DFT results

trigonal ScY$_{2}$N$_{3}$ (P$\bar{3}$m1); r2SCAN+rVV10; total magnetic moment per atom: 0.00 μB per atom
hexagonal TlAgPd (P6$_{3}$/mmc); r2SCAN+rVV10; current spin polarisation (positive for majority spin): 0.00 %; v$_{F}$ (rms): 10.70 10⁵ m/s; minimum plasma frequency over all directions: 7.12 eV; ρλ product: 9.7 10⁻¹⁶ Ω m²; ρλ along the best axis: 9.4 10⁻¹⁶ Ω m²; highest ρλ among the transport axes: 10.4 10⁻¹⁶ Ω m²